Calculated properties

rev-vdW-DF2 predicts that the band of the Hf-O stretch of OH bonded to Hf (the highest in wavenumber of 3 such; one mode per cell) at the reacting site before the step Hf-O-H* + AlMe3 → Hf-O-AlMe2* + CH4 (earlier: HfCl4 binds at O-H and loses Cl as HCl, then H2O replaces the grafted group's Cl with OH, releasing HCl (three times)) on α-cristobalite SiO2(101) slab bearing 4.9 single silanols (≡Si-OH) per square nanometer of surface (1.6 nm² cell) (remark: not checked against measurements; less sure, as it couples to atoms that were held) has an infrared intensity per cell for polarization perpendicular to the surface of 37 km/mol.